Ni2GaGe2 (Pmmn); PBEsol (remark: without LO-TO splitting); highest zone-center phonon: 250 cm⁻¹
Al4 Rh5 Zr1 (P4/mmm, No. 123); SevenNet-0 (machine-learned potential) (remark: without LO-TO splitting); highest zone-center phonon: 370 cm⁻¹
Cu1 In1 Rh1 Zr1 (F-43m, No. 216); PET-OMAD-S (machine-learned potential) (remark: without LO-TO splitting); highest zone-center phonon: 188 cm⁻¹
Cs2HOCl (P21/m); MACE-MPA-0 (machine-learned potential) (remark: without LO-TO splitting); highest zone-center phonon: 3669 cm⁻¹
Ag2 Co2 Cu1 (C2/m, No. 12); EAM (force field) (remark: without LO-TO splitting); highest zone-center phonon: 227 cm⁻¹
Zr2TiS6 (C2/m); rVV10 (remark: without LO-TO splitting); highest zone-center phonon: 331 cm⁻¹
Ni8P (I4/mmm); r²SCAN (remark: doubtful; without LO-TO splitting); highest zone-center phonon: 296 cm⁻¹
Bi1 Br6 Rh1 (C2, No. 5); rVV10 (remark: without LO-TO splitting); highest zone-center phonon: 228 cm⁻¹
WMoPd4 (P4/mmm); PBEsol (remark: without LO-TO splitting); highest zone-center phonon: 237 cm⁻¹
LiBa2CuP2 (P-6m2); PBEsol (remark: without LO-TO splitting); highest zone-center phonon: 422 cm⁻¹
Sr2IrAuIn4 (Amm2); PBEsol (remark: without LO-TO splitting); highest zone-center phonon: 158 cm⁻¹
Co1 In2 Ni1 Sb2 (R3m, No. 160); MACE-MPA-0 (machine-learned potential) (remark: without LO-TO splitting); highest zone-center phonon: 172 cm⁻¹
Hf2VN3 (P-3m1); SevenNet-l3i5 (machine-learned potential) (remark: without LO-TO splitting); highest zone-center phonon: 530 cm⁻¹
Sb6 Sc5 Zr1 (C2/m, No. 12); PBEsol (remark: without LO-TO splitting); highest zone-center phonon: 232 cm⁻¹
CaFeIrP2 (I-4m2); PBEsol (remark: without LO-TO splitting); highest zone-center phonon: 421 cm⁻¹
Cu2 Mg1 S4 Si1 (I-42m, No. 121); PBEsol (remark: without LO-TO splitting); highest zone-center phonon: 499 cm⁻¹
Sb1 Sc1 Se3 (R3m, No. 160); rev-vdW-DF2 (remark: without LO-TO splitting); highest zone-center phonon: 263 cm⁻¹
La5 N1 S4 (R-3m, No. 166); PBEsol (remark: without LO-TO splitting); highest zone-center phonon: 296 cm⁻¹
Co7 Nb2 (C2/m, No. 12); r²SCAN (remark: doubtful; without LO-TO splitting); highest zone-center phonon: 382 cm⁻¹
Y2Pt6Si (R-3m); PET-OMAD-S (machine-learned potential) (remark: without LO-TO splitting); highest zone-center phonon: 472 cm⁻¹
N2 O1 Zr2 (I4/mmm, No. 139); PBEsol (remark: without LO-TO splitting); highest zone-center phonon: 750 cm⁻¹
Al1 Au4 Ti3 (I4/mmm, No. 139); PET-OMat-S (machine-learned potential) (remark: without LO-TO splitting); highest zone-center phonon: 251 cm⁻¹
La3Au4Sn2 (C2/m); PBEsol (remark: without LO-TO splitting); highest zone-center phonon: 172 cm⁻¹
MgSnP (R-3m); PBEsol (remark: without LO-TO splitting); highest zone-center phonon: 350 cm⁻¹
CoPt2Cu (P4/mmm); PBEsol (remark: without LO-TO splitting); highest zone-center phonon: 259 cm⁻¹
Pt1 Ru6 (R-3m, No. 166); PBEsol (remark: without LO-TO splitting); highest zone-center phonon: 239 cm⁻¹
Ag3 Mg3 Zn2 (Immm, No. 71); PET-OMat-S (machine-learned potential) (remark: without LO-TO splitting); highest zone-center phonon: 254 cm⁻¹
Ti3Cu4Al2 (P-3m1); EAM (force field) (remark: without LO-TO splitting); highest zone-center phonon: 273 cm⁻¹
ZnGaBi (F-43m); PBEsol (remark: without LO-TO splitting); highest zone-center phonon: 125 cm⁻¹
Bi1 P1 Sc2 (P6_3/mmc, No. 194); PET-OMat-S (machine-learned potential) (remark: without LO-TO splitting); highest zone-center phonon: 321 cm⁻¹
Ag1 Ca1 Ga4 (C2/m, No. 12); PBEsol (remark: without LO-TO splitting); highest zone-center phonon: 227 cm⁻¹
Ag1 Ni2 Sn4 (R-3m, No. 166); PBEsol (remark: without LO-TO splitting); highest zone-center phonon: 207 cm⁻¹